Calculated properties

Neutral Mg on the Ta site (site 1 of 2) in HfMgO8Ta2 (space group C2, No. 5) (24 atoms per supercell) was studied in PBE, where its total spin magnetic moment of the cell equals 3 μ_B.

SnSiO4 (space group P321) was studied in MACE-MPA-0 (machine-learned potential), where its E_f equals -2.19 eV/atom.

Within SevenNet-l3i5 (machine-learned potential), CaSr3 (space group Pm-3m, No. 221) is found to have a V/N of 51.2 Å³/atom.

A (11-20)-oriented surface of ZnSiN2 (zinc silicon nitride) (space group P3m1, No. 156) (thickness t = 7.7 Å) was studied in LDA, where its electron affinity χ equals 4.47 eV.

The (010) surface of Cu2GeSe3 (space group Cc) (17.9 Å film) was studied in r2SCAN+rVV10, where its electron affinity χ equals 4.68 eV.

Within r2SCAN, a sheet of Zr3TiS8 is found to have a computed bandgap of 1.13 eV.

Pd substituting for Co in B2 CoFe (space group Pm-3m) (25% Pd) was studied in PBE, where its unit cell dimension a equals 2.902 Å, its average distance from the dopant site to its 8 nearest neighbors equals 2.513 Å and its per-atom volume change ΔV/V0 equals 6.468 %.

O8Ti2VZr (space group C222, No. 21) was studied in PET-OMat-S (machine-learned potential), where its highest Γ-point phonon frequency of the simulation cell equals 745.5 cm^-1.

A (010)-oriented surface of HfZrO4 (HZO) (space group Pmmn, No. 59) (thickness t = 7.2 Å) was studied in HSE06@PBE, where its computed bandgap equals 5.47 eV.

Within LAK, an In-for-Si substitution (next to 3 C) in C2GeSi2 (space group R3m, No. 160) (doped with 25% indium) is found to have a DOS within ~0.4 eV of EF of 0.124 states/eV per atom.

A (001)-oriented surface of Co2Cu (space group P2/m, No. 10) (thickness t = 6.1 Å) was studied in PBEsol, where its average distance from each atom to its closest neighbor equals 2.400 Å, its film thickness (nucleus to nucleus) equals 4.115 Å and its minimum atomic pair distance r_min equals 2.365 Å.

Within SevenNet-l3i5 (machine-learned potential), Al2Ga (space group C2/m, No. 12) is found to have a V/N of 17.2 Å³/atom.

The (100) surface of FeB2 (space group Pnma) (11.9 Å film) was studied in vdW-DF-cx (remark: doubtful: it includes the strain energy of another functional's geometry), where its surface energy equals 3.33 J m-2.

An ultrathin sheet of BiSb3Te6 was studied in PBE+D3(BJ), where its computed widest band gap in the vicinity of the Fermi level equals 0.318 eV and its computed HOMO-LUMO gap equals 0.318 eV.

cotunnite (lead(II) chloride) (space group Pnma, No. 62) was studied in HSE06@PBE, where its computed widest band gap in the vicinity of the Fermi level equals 4.768 eV and its computed HOMO-LUMO gap equals 4.768 eV. In the lab, it shows a band gap of 4.88 eV (orthorhombic, 298 K).

Within PBE+D3(BJ), Cu2GaSr (space group R-3m, No. 166) (remark: doubtful: it includes the strain energy of another functional's geometry) is found to have an E_f of -0.19 eV/atom.

Within PBE, a (11-20)-oriented surface of Al2CO (aluminum monoxycarbide) (space group R3m, No. 160) (thickness t = 4.8 Å) is found to have a workfunction of 4.54 eV.

Within MACE-MPA-0 (machine-learned potential), GeSeSnTe (space group R3m, No. 160) is found to have a V/N of 28.6 Å³/atom.

A neutral Ti vacancy in Ti2C (space group Fd-3m) (24-atom cell, C-rich) was studied in PBE, where its formation energy E_f equals 3.82 eV.

Within r2SCAN+rVV10, FePSe3 (space group R-3, No. 148) (remark: doubtful: it relaxed to a cell whose proportions differ from the given one's by over 8%) is found to have an E_f of -0.15 eV/atom.

A (101)-oriented surface of TlSe-type thallium indium ditelluride (thickness t = 5.4 Å) was studied in LDA, where its surface energy equals 0.29 J m-2.

Within HSE06@PBE, a (11-20)-oriented surface of w-boron nitride (space group P6_3mc, No. 186) (thickness t = 10.2 Å) is found to have a computed bandgap of 5.51 eV. When bulk BN (phase not stated) is measured, the band gap is 5.8 eV (298 K).

Within PBE, a (10-10)-oriented surface of HfN2W (space group P-3m1, No. 164) (thickness t = 5.0 Å) (remark: doubtful: it includes the strain energy of another functional's geometry) is found to have a surface energy of 0.57 J m-2.

InTe (space group Fm-3m) was studied in PBEsol, where its DOS within ~0.4 eV of EF equals 0.418 states/eV per atom.

Within PBEsol, a (10-10)-oriented surface of AsHgK2 (space group P6_3/mmc, No. 194) (thickness t = 4.5 Å) is found to have a computed bandgap of 0.00 eV.

Within LDA, GaInSb2 (space group Cm, No. 8) is found to have a computed HOMO-LUMO gap of 0.000 eV.

Zn4Si3GeN8 (space group P1) was studied in LDA, where its ρ equals 5.349 g/cm3, its average distance from each atom to its closest neighbor equals 1.811 Å, its unit cell dimension a equals 5.032 Å, its lattice parameter b equals 5.255 Å, its lattice constant c equals 6.228 Å and its Ge–neighbour distance averaged over the 4 closest atoms equals 1.842 Å.

A (001)-oriented surface of HfN3Zr2 (space group I4/mmm, No. 139) (thickness t = 13.7 Å) was studied in LDA (remark: doubtful: it includes the strain energy of another functional's geometry), where its surface energy equals 1.87 J m-2.

Cu3O4 (space group Fd-3m, No. 227) was studied in PBEsol, where its total magnetic moment per atom equals 0.30 Bohr magnetons per atom.

Within rev-vdW-DF2, an ultrathin sheet of MoO6W (space group Pmc2_1, No. 26) (layer number N = 1) is found to have a cleavage energy Ecl of 0.30 J m-2.

The (010) surface of GeSiO4 (space group Cmmm) (9.2 Å film) was studied in HSE06@PBE, where its IP equals 8.88 eV.

The (111) surface of L12 PdAu3 (space group Pm-3m) (9.3 Å film) was studied in LDA, where its computed bandgap equals 0.00 eV.